Computed values

Al₂Ba₂GeSi (space group P6̄m2) by PBEsol => 300 K nanowire resistivity for a square cross section 8 nm on a side 104.0 μΩ·cm